First-principles data

With PBEsol+SOC, we obtain for WAlC$_{2}$ in P3m1, trigonal a density of electronic states g(E) within roughly 0.2 eV on either side of the Fermi level of 0.417 states/eV per atom.